Calculated properties

c-Si, Ge–Li complex (Ge_Si–Li_i), +1 charge state, C_3v configuration
functional: r2SCAN meta-GGA
bond length Li-Ge (at the defect, 64-site cell, one k-point): 2.436 Å
net spin moment: 0 μB